Q: What does r²SCAN+rVV10 give for the etch step CH2F2(g) → CH2F (on 1 Al and 1 O) + F (on 1 Al) (CH2F2 breaking its C-F bond) on bare α-Al2O3(1-102) (1.22 nm² cell) (remark: charges from the smooth valence density)?
A: The Bader charge Q_B (reacting Al, TS) is 2.52 e, the Bader charge Q_B (reacting O, TS) is -1.54 e, the Bader charge Q_B (reacting C, TS) is 0.77 e and the Bader charge Q_B (reacting F, TS) is -0.77 e.